ZnSrAsI (R-3m); LDA (remark: doubtful: it includes the strain energy of another functional's geometry); ΔEf: -1.15 eV per atom
CrNbC2 (P4/mmm); PBEsol+DMFT; largest lasting magnetic moment of any d shell in the paramagnetic regime: 1.770 μ_B; largest instantaneous d-shell magnetic moment: 2.462 μ_B
Ni2Pt7 (P-31m), under biaxial strain of +1.6% in the (11-20) plane; r2SCAN; density of states within about 0.2 eV of the Fermi energy: 0.879 states/eV per atom; near-EF spin polarization: -26.45 %; maximum spin magnetic moment on a single atom: 1.242 μ_B; ΔE vs. the undeformed cell: 8.344 meV atom⁻¹; average in-plane stress (tensile positive): 5.541 GPa
KTlH2F4 (I422); PET-MAD-S 1.6 (machine-learned potential); lowest ω_opt(Γ) (< 0 if imaginary): 57.73 1/cm